Simulation summary

We ran PBEsol+DMFT on MoCu2 [I4/mmm] and found that its largest lasting moment of a d shell in the paramagnet is 0.126 μB, its largest instantaneous moment of a d shell is 1.770 μB and its mass enhancement of the quasiparticles is 1.092.

We ran rSCAN on Al6N5As [R3] (+1% (0001) biaxial strain, out-of-plane dimension fixed) and found that its calculated smallest direct gap is 2.580 eV.

When Ti2W3 [R-3m] is calculated with PBEsol, the density of states within about 0.2 eV of the Fermi level is 1.134 states/eV per atom.

We ran PET-OMat-S (machine-learned potential) on Ta3Co [Cmcm] and found that its bulk modulus is 192 GPa.

When C14H8Se2 [P2_1/c] is calculated with TASK, the hole mass (harmonic mean over directions) is 3.367 m_e.

When URhGa5 [P4/mmm] (uniaxial strain ε = +1.6% along [100]) is calculated with PBEsol, the volume is 17 Å³/atom.

When CH2As4 [P1] is calculated with HSE12s, the calculated smallest direct gap is 1.730 eV and the hole mass (harmonic mean over directions) is 0.843 m_e.

When a sheet of ZrSn3Se8 is calculated with LDA, the density of states within about 0.2 eV of the Fermi level is 0.129 states/eV per atom.

We ran PBEsol on CoPtNi4Si6 [Pmm2] and found that its density of states within about 0.4 eV of the Fermi level is 0.253 states/eV per atom.

We ran RPA@r²SCAN on Zr2IrRu3 [R-3m] and found that its formation energy is -0.4 eV/atom.

When Pb3SeTe2 [Cmmm] (at 2 GPa) is calculated with PBEsol, the volume is 27 Å³/atom.

When BiNi8CuSn2 [P3m1] is calculated with HSE06 (remark: doubtful: it includes the strain energy of another functional's geometry), the formation energy is 0.0 eV/atom.

We ran MACE-MPA-0 (machine-learned potential) on Fe2Co [I4/mmm] and found that its shear modulus (Hill average) is 105.5 GPa, its Young's modulus (Hill average) is 272.9 GPa, its Poisson's ratio (Hill average) is 0.294, its longitudinal speed of sound in a polycrystal is 6.692 km/s, its transverse speed of sound in a polycrystal is 3.617 km/s and its elastic Debye temperature is 529.2 K.

We ran HSE06 on radium oxide [P6_3mc] and found that its calculated smallest direct gap is 2.833 eV, its shear modulus (Hill average) is 7.09 GPa, its Young's modulus (Hill average) is 19.93 GPa, its energy relative to the rocksalt structure is 19.58 meV/atom, its Poisson's ratio (Hill average) is 0.406 and its longitudinal speed of sound in a polycrystal is 2.513 km/s.

When Cs4AuH3 [Pmm2] is calculated with TPSSh, the calculated band gap is 2.6 eV.

We ran PBEsol on PbCdSn2S4 [P2/m] and found that its lowest optical phonon at the zone centre (negative if imaginary) is 33.89 cm⁻¹.